Computed values

crystal; space group; system; functional; result; expt.
filled skutterudite YOs₄P₁₂; -; -; DFT (r2SCAN); "lightness (L*) 71; a* 3; b* (CIELAB color) 1; CIELAB chroma C* 3"; -
PrCo₂Ga; P2/m, No. 10; -; DFT (r2SCAN); "total magnetic moment without the 4f contribution 0.97 μB per formula unit; magnetization μ₀M without 4f moments 0.16 T; percent spin polarization at the Fermi level excluding 4f moments 1"; -
Tb₃Au₃Sb₄; I4̄3d, No. 220; -; DFT (r2SCAN); volume per atom 24.3 Å3/atom; -
Rb₃Cr(OH)₆; R3̄c, No. 167; -; r²SCAN+U; "electric field gradient V_zz at H 4.61 ×10²¹ V/m²; quadrupole asymmetry parameter for hydrogen 0.02; modulus of the hydrogen nuclear quadrupole coupling e²Qq/h 0.319 MHz; highest NQR transition frequency for H 0.241 MHz"; -
C7H4ClFO; P21/c; -; r²SCAN+SOC; "spin-splitting energy ΔE (VB) 0.00 meV; linear spin-splitting coefficient for holes 0.00 eV Å; conduction-band spin splitting Δ_c 0.00 meV; spin-splitting strength α in the conduction band 0.00 eV Å"; -
NaSc(SO₄)₂; C2/m, No. 12; -; DFT (r2SCAN); "shear modulus G 27.1 GPa; tensile modulus 64.9 GPa; Poisson ratio 0.20; theoretical density 2.75 g/cm3; bulk modulus 27.9 GPa; universal anisotropy 1.8"; -
ordered SrMg₁.₅Zn₀.₅Sn₂; P4̄m2, No. 115; Mössbauer signal from 119Sn nuclei; DFT (r2SCAN); average Mössbauer isomer shift (IS) referenced to CaSnO₃ or SnO₂ 2.02 mm/s; -
La₃Pd₇Ga₂; I4/mmm, No. 139; -; DFT (r2SCAN); "volume-normalised absorption cross-section of a small spherical particle in water over 400–700 nm 15 μm²/μm³; volume-normalised absorption cross-section of a small spherical particle in water over 700–1350 nm 6.9 μm²/μm³"; -
BaLaInSe₄; P2₁/m, No. 11; -; r²SCAN+rVV10; "minimum indium–selenium bond distance d_min 2.53 Å; minimum lanthanum–selenium bond distance d_min 3.02 Å; minimum barium–selenium bond distance d_min 3.13 Å"; -
Y₅Bi₄Sb; Immm, No. 71; -; r²SCAN+rVV10; "minimum yttrium–antimony bond distance d_min 3.10 Å; minimum yttrium–bismuth bond distance d_min 3.13 Å"; -
C₁₈H₁₈Br₂O₁₀; P1̄, No. 2; -; hybrid DFT (HSE06); theoretical E_gap 3.72 eV; -
Sr₂Y₂Si₂O; I4/mmm, No. 139; -; DFT (r2SCAN); E_form -1.43 eV/atom; -
Hf₃Ir₃GaGe₂; P6̄2m, No. 189; Mössbauer signal from 193Ir nuclei; DFT (r2SCAN); isomer shift at Ir nuclei with respect to a metallic Ir absorber -0.07 mm/s; -
W2Al5; P4/mbm; -; DFT (r2SCAN); volume per atom 16.2 Å3/atom; -
C₁₆H₁₂Cl₂O₂; P1̄, No. 2; -; r²SCAN+rVV10 shifted to the HSE06 gap; "threshold energy for direct absorption of 1 per micrometer 3.96 eV; theoretical optical absorption onset relative to E_g 0.06 eV; threshold energy for direct absorption of 10 per micrometer 4.53 eV; coefficient of direct absorption for 589 nm light 0.00 per μm; η_max of an ideal 0.5 μm thick solar cell (direct transitions only) 0.0 %"; -
zinc telluride (ZnTe); P6₄22, No. 181; -; GW (G0W0@r²SCAN); "theoretical lowest direct bandgap 1.56 eV; Z factor at the valence band edge 0.78; Z factor at the conduction band edge 0.80; theoretical band-gap energy (incl. SOC) 1.42 eV; theoretical min. direct gap (incl. SOC) 1.44 eV"; "ZnTe (F-43m): band gap 2.3 eV (300 K); ZnTe (phase not stated): band gap 2.26 eV (300 K, direct; zincblende and wurtzite not distinguished)"